Calculated properties

formula; space group; case; method; calculated bandgap [eV]
In5GaSb6; C2; (100) face, thickness t = 20.5 Å; HSE; 0.81